Computed values

| Formula | Symmetry | Functional | Result |
|---|---|---|---|
| BaIr2As2 | No. 139 | r²SCAN | volume 21.5 Å³ per atom |
| Au5Pb | P6/mmm | GGA-PBEsol | volume 20.4 Å³ per atom |
| CuZnAsO4 | No. 146 | r²SCAN+U | E_f -1.35 eV per atom |
| NaSbN2 | No. 160 | rev-vdW-DF2 | E_f 0.10 eV per atom |